Simulation summary

formula  symmetry  theory  result
Ba₆SbS₂Cl₃  C2/m  r2SCAN+rVV10  minimum barium–sulfur bond distance d_min 3.15 Å; minimum barium–chlorine bond distance d_min 3.18 Å; minimum barium–antimony bond distance d_min 3.31 Å
MnGa₂PuO₈  Cmmm  r2SCAN meta-GGA  minimum manganese–oxygen bond distance d_min 1.89 Å; minimum gallium–oxygen bond distance d_min 1.93 Å; minimum plutonium–oxygen bond distance d_min 2.04 Å
PdPtAgAl  P4mm  r2SCAN meta-GGA  minimum platinum–aluminum bond distance d_min 2.57 Å; minimum palladium–aluminum bond distance d_min 2.58 Å; minimum palladium–silver bond distance d_min 2.88 Å
C₁₄H₄Cl₂N₂O₆  P2₁/c  r2SCAN+rVV10  minimum carbon–hydrogen bond distance d_min 1.08 Å; minimum oxygen–nitrogen bond distance d_min 1.21 Å; minimum carbon–oxygen bond distance d_min 1.22 Å; C–C nearest-neighbor distance 1.38 Å; minimum carbon–chlorine bond distance d_min 1.72 Å
Rb2NaGeBr5  Cmc21  r2SCAN+rVV10  minimum germanium–bromine bond distance d_min 2.60 Å; minimum sodium–bromine bond distance d_min 2.91 Å; minimum rubidium–bromine bond distance d_min 3.29 Å
La₃AgGeSe₇  P6₃  r2SCAN+rVV10  minimum germanium–selenium bond distance d_min 2.32 Å; minimum silver–selenium bond distance d_min 2.55 Å; minimum lanthanum–selenium bond distance d_min 3.03 Å
Sc₄RuCu₂Al  R3̄m  r2SCAN meta-GGA  minimum scandium–ruthenium bond distance d_min 2.68 Å; minimum scandium–copper bond distance d_min 2.74 Å; minimum scandium–aluminum bond distance d_min 2.89 Å
Ca₄MgAl₂Si₃O₁₄  P1  r2SCAN meta-GGA  minimum silicon–oxygen bond distance d_min 1.60 Å; minimum aluminum–oxygen bond distance d_min 1.71 Å; minimum magnesium–oxygen bond distance d_min 1.90 Å; minimum calcium–oxygen bond distance d_min 2.27 Å
CaAgZnAl  F4̄3m  r2SCAN meta-GGA  minimum silver–aluminum bond distance d_min 2.92 Å; minimum calcium–zinc bond distance d_min 2.92 Å
Na₂PbHfTe₄  P2/m  r2SCAN+rVV10  minimum hafnium–tellurium bond distance d_min 2.89 Å; minimum sodium–tellurium bond distance d_min 3.12 Å; minimum lead–tellurium bond distance d_min 3.16 Å
RhIrTe₄  P2/m  r2SCAN+rVV10  minimum iridium–tellurium bond distance d_min 2.65 Å; minimum rhodium–tellurium bond distance d_min 2.65 Å
Ba6PdAu2  Pnnm  r2SCAN meta-GGA  minimum barium–palladium bond distance d_min 3.17 Å; minimum barium–gold bond distance d_min 3.29 Å
Fe₂ScI₈  C2/m  r2SCAN+U+rVV10  minimum iron–iodine bond distance d_min 2.49 Å; minimum scandium–iodine bond distance d_min 2.80 Å
InCr₂F₆  C2  r2SCAN+U  minimum chromium–fluorine bond distance d_min 1.89 Å; minimum indium–fluorine bond distance d_min 2.56 Å
TlLaSe₂  R3̄m  r2SCAN+rVV10  minimum lanthanum–selenium bond distance d_min 3.01 Å; minimum thallium–selenium bond distance d_min 3.33 Å
Ta₃GeC  Cmcm  r2SCAN meta-GGA  minimum tantalum–carbon bond distance d_min 2.14 Å; minimum tantalum–germanium bond distance d_min 2.62 Å